DFT results

- NiPt2Ag5 (Cmmm): PBEsol formation energy referenced to the Cmmm phases of Pt3Ag5 and Ni3Ag5 -20.47 meV per atom, νH 0.386, polycrystalline P-wave velocity 4.021 km s⁻¹, shear sound speed (polycrystalline) 1.731 km s⁻¹, Debye temperature ΘD from the average sound velocity 234.1 K